Simulation summary

| Crystal | System | Functional | Remark | In 3d BE shift vs. the defect-free film's In mean (average of 6 In sites) [eV] | Minimum In 3d core-level shift (CLS) across 6 In sites, referenced to the mean In binding energy in the defect-free film [eV] | In 3d chemical shift with respect to the average In 3d binding energy in the defect-free film, highest of 6 sites where that atom is indium [eV] | Site-to-site variation (1σ) in the In 3d core-level shift across the 6 sites where the atom in question is In [eV] |
|---|---|---|---|---|---|---|---|
| low-density a-InGaZnO₄ (ρ = 5.53 g/cm³) | nearest metal to an H on metal at an O vacancy holding two H (charge 0) | HSE06 ΔSCF on r2SCAN geometries | not checked against measurements; a learned potential made the glass; some sites aren't minima in HSE06 | 0.03 | -0.24 | 0.20 | 0.17 |